{"formula": "m-HfO2", "case": "Rh_i, μ_tot(q = +1) = 0 μB, μ_tot(q = 0) = 1 μB", "xc": "HISS + one-dimensional multiphonon theory with HSE06 coupling", "remark": "one charge is never the lowest (negative U); a lower electronic state was found; other routes probably dominate; such values missed their lab check badly, and real capture can be far faster", "electron capture cross section by direct multiphonon emission at room temperature for the defect in charge state +1 [cm²]": 3.5e-17}